{"formula": "AlMn4Ti3", "sg": "P4/mmm", "xc": "r²SCAN", "shear modulus [GPa]": 41, "Young's modulus [GPa]": 97}
{"formula": "η-Mn3N2 (110)", "xc": "r²SCAN", "work function [eV]": 3.5}